Computed values

Calculations on aqueous [Ce(C7H3NO4)(H2O)6]⁺ (capped square antiprismatic, doublet, ligand bound by 2 carboxyl O and 1 ring N; ligand, in any protonation state: dipicolinate) with B3LYP-D4/C-PCM with 12 explicit outer waters yield an average Ce–O(carboxyl) bond length of 2.503 angstrom, a mean Ce–N_ring bond distance of 2.670 angstrom, a ⟨r(Ce–OH2)⟩ of 2.634 angstrom, a number of hydrogen bonds donated to outer-sphere water molecules of 11 and a number of H-bonds accepted by the solute from the outer waters of 7.